formula, space group, theory, result
Ni7HfP2, I4/mmm, r²SCAN, interband ε2 at 3 eV 15; interband ε2 at 5 eV 8.3
SnNb6Te, Pm-3, r²SCAN, interband ε2 at 0.5 eV 87; interband ε2 at 0.75 eV 56; interband ε2 at 1 eV 44; interband ε2 at 1.25 eV 41; interband ε2 at 1.5 eV 40; interband ε2 at 2 eV 30
IrZr6Ge2, P-62m, r²SCAN, interband ε2 at 3 eV 14; interband ε2 at 5 eV 10
Au5La, P6/mmm, r²SCAN, interband ε2 at 3 eV 9.0; interband ε2 at 5 eV 6.2
Pd2Bi2Te, Cmc21, r²SCAN, interband ε2 at 0.5 eV 91; interband ε2 at 0.75 eV 75; interband ε2 at 1 eV 64; interband ε2 at 1.25 eV 45; interband ε2 at 1.5 eV 32; interband ε2 at 2 eV 25
ZnNi2Ge, P4/mmm, r²SCAN, interband ε2 at 3 eV 6.6; interband ε2 at 5 eV 10
ZnGa2Al4, P21/m, r²SCAN, interband ε2 at 3 eV 6.1; interband ε2 at 5 eV 1.4
GaRh5Ti4, P4/mmm, r²SCAN, interband ε2 at 0.5 eV 58; interband ε2 at 0.75 eV 37; interband ε2 at 1 eV 26; interband ε2 at 1.25 eV 20; interband ε2 at 1.5 eV 18; interband ε2 at 2 eV 13
Ga4Pt3PdSr2, P-4m2, r²SCAN, interband ε2 at 0.5 eV 105; interband ε2 at 0.75 eV 58; interband ε2 at 1 eV 39; interband ε2 at 1.25 eV 27; interband ε2 at 1.5 eV 18; interband ε2 at 2 eV 14
Ti8C3N4, C2/m, r²SCAN, interband ε2 at 0.5 eV 59; interband ε2 at 0.75 eV 43; interband ε2 at 1 eV 33; interband ε2 at 1.25 eV 24; interband ε2 at 1.5 eV 22; interband ε2 at 2 eV 17
Cu2Ca6Si7, C2/m, r²SCAN, interband ε2 at 0.5 eV 31; interband ε2 at 0.75 eV 16; interband ε2 at 1 eV 14; interband ε2 at 1.25 eV 12; interband ε2 at 1.5 eV 11; interband ε2 at 2 eV 13
DyCoIn5, P4/mmm, r²SCAN, interband ε2 at 0.5 eV 37; interband ε2 at 0.75 eV 35; interband ε2 at 1 eV 29; interband ε2 at 1.25 eV 26; interband ε2 at 1.5 eV 26; interband ε2 at 2 eV 37
Mo5As4, I4/m, r²SCAN, interband ε2 at 3 eV 22; interband ε2 at 5 eV 13
PtPd4Mg5, P4/mmm, r²SCAN, interband ε2 at 0.5 eV 39; interband ε2 at 0.75 eV 19; interband ε2 at 1 eV 13; interband ε2 at 1.25 eV 9.8; interband ε2 at 1.5 eV 9.1; interband ε2 at 2 eV 9.3
Ca3Zn2In3, Cmcm, r²SCAN, interband ε2 at 0.5 eV 50; interband ε2 at 0.75 eV 31; interband ε2 at 1 eV 24; interband ε2 at 1.25 eV 27; interband ε2 at 1.5 eV 32; interband ε2 at 2 eV 17
Al3Rh2La, Cmcm, r²SCAN, interband ε2 at 0.5 eV 59; interband ε2 at 0.75 eV 59; interband ε2 at 1 eV 41; interband ε2 at 1.25 eV 26; interband ε2 at 1.5 eV 20; interband ε2 at 2 eV 13